Formula; Functional; Remark; Result
Im-3m V(100) on I4/mmm Ba2ZrO4(001); r2SCAN+rVV10; this method failed a lab check: work of separation; work per unit area to separate the interface into two free surfaces 1.50 J/m2
Pnma GeSe(001) on Cc Ga2Se3(010); r2SCAN+rVV10; -; "work per unit area to separate the interface into two free surfaces 0.435 J/m2; shortest distance across the interface 2.57 Å; potential step due to the interface dipole -0.394 eV"
Fm-3m SrCl2(111) on P-3m1 HfS2(0001); r2SCAN+rVV10; -; "work per unit area to separate the interface into two free surfaces 0.173 J/m2; shortest distance across the interface 3.28 Å; potential step due to the interface dipole -0.0765 eV"
Pmc21 AlGaN2(100) [wurtzite (11-20)] on Cmcm InPO4(011); r2SCAN+rVV10; -; "work per unit area to separate the interface into two free surfaces 1.73 J/m2; shortest distance across the interface 1.80 Å; potential step due to the interface dipole -1.38 eV"
Fm-3m CaF2(110) on C2/m AlNbO4(20-1); r2SCAN+rVV10; -; "work per unit area to separate the interface into two free surfaces 0.404 J/m2; shortest distance across the interface 2.25 Å; potential step due to the interface dipole -1.40 eV"
Ru(10-10) covered by Co2Si(101), lattice match 4; r2SCAN+rVV10; -; "work per unit area to separate the interface into two free surfaces 5.46 J/m2; shortest distance across the interface 2.22 Å; ΔΦ (Co2Si relative to Ru) 0.0801 eV"
AlN(10-10) covered by LiO(10-10); r2SCAN+rVV10; -; "work per unit area to separate the interface into two free surfaces 1.16 J/m2; shortest distance across the interface 1.85 Å; potential step due to the interface dipole -2.31 eV"
Ge(110) covered by SiS2(010), lattice match 4; r2SCAN+rVV10; -; "work per unit area to separate the interface into two free surfaces 0.211 J/m2; shortest distance across the interface 3.43 Å; potential step due to the interface dipole -0.288 eV"